| formula | symmetry | system | method | mean density of states in a window of roughly ±0.4 eV centred on EF [states/eV per atom] |
|---|---|---|---|---|
| Pt2Si | P31m | Zn substituting for Pt (11-fold site), 1 in 18 | PBEsol | 0.142 |
| Hf2Ge | I4/mcm | La substituting for Hf, 1 in 16 | optB88-vdW | 0.489 |